Calculated properties

| formula | space group | system | theory | calculated E_gap [eV] |
|---|---|---|---|---|
| Y16PdGa15O48 | P-1 | - | r2SCANh | 1.95 |
| sodium arsenide | P6_3cm | start: r²SCAN | GW (G0W0 from r2SCAN) | 1.18 |